Crystal  Symmetry  Case  Method  Remark  Result
TaTiSi2  R-3m  neutral tantalum-on-titanium antisite defect, 28-atom host supercell  LAK  -  N(E) within ~0.4 eV of EF 0.515 states/eV per atom
Ga4S3Te3  Cm  -  DFT (LDA)  -  N(E) within ~0.4 eV of EF 0.274 states/eV per atom
Sr2ZrRuO6  I4/m  F substituting for O (6-fold site), 16.7% F  DFT-PBEsol  -  N(E) within ~0.4 eV of EF 0.373 states/eV per atom; electron spin polarization in an energy window around EF -53.31 %; M_tot per cell 0.999 μ_B; highest spin moment of any atom 0.553 μ_B
NiCoTi2Si8  Cmmm  neutral silicon self-interstitial, 24-atom host supercell  DFT-PBE  -  N(E) within ~0.4 eV of EF 0.329 states/eV per atom
AlIn6  C2/m  neutral hydrogen in an interstitial position, 35-atom host supercell  DFT-PBE  -  N(E) within ~0.4 eV of EF 0.439 states/eV per atom
AuPd  R-3m  neutral palladium-on-gold antisite defect, 32-atom host supercell  revTPSS  doubtful  N(E) within ~0.4 eV of EF 0.730 states/eV per atom
delta-SnAu  -  palladium replacing gold, 12.5% Pd doping  DFT (LDA)  doubtful  N(E) within ~0.4 eV of EF 0.348 states/eV per atom
AlInCO  P3m1  tin replacing indium, 1 of 9 replaced  DFT (LDA)  doubtful  N(E) within ~0.4 eV of EF 0.084 states/eV per atom
Ta2ZrC3  Pmmm  -  DFT (r2SCAN)  -  N(E) within ~0.4 eV of EF 0.277 states/eV per atom
NbCrS4  P-6m2  neutral sulfur monovacancy (next to 3 Cr), 24-atom host supercell  rVV10  -  N(E) within ~0.4 eV of EF 0.631 states/eV per atom; electron spin polarization in an energy window around EF 26.74 %; M_tot per cell 7.696 μ_B; highest spin moment of any atom 1.791 μ_B
Zr2HfN3  Pmmn  -  DFT-PBE  -  N(E) within ~0.4 eV of EF 0.323 states/eV per atom
AlCoRuTa  P4mm  -  DFT-PBEsol  -  N(E) within ~0.4 eV of EF 0.603 states/eV per atom